Calculated properties

compound & symmetry & theory & mean interband ε″ (800–2500 nm) \\
\hline
ScNbRu$_{2}$ & Pmma, no. 51 & r²SCAN & 30 \\
TiRh & Cmcm, no. 63 & r²SCAN & 43 \\